- NiAu2 (Cmmm, no. 65): SCAN (remark: doubtful: it includes the strain energy of another functional's geometry) heat of formation 0.1 eV per atom
- CaInAlSe4 (I-4, no. 82): SevenNet-0 (machine-learned potential) (remark: doubtful: it relaxed to a cell whose proportions differ from the given one's by over 8%) frequency of the lowest Γ-point optical mode (negative values denote imaginary frequencies) 53.45 1/cm
- C2H6IP (Pbca, no. 61): PET-OMAD-S+D3(BJ) (machine-learned potential) atomic volume 12 A^3/atom
- ordered CdSe0.2Te0.8 (I-4m2, no. 119): r2SCAN heat of formation -0.6 eV per atom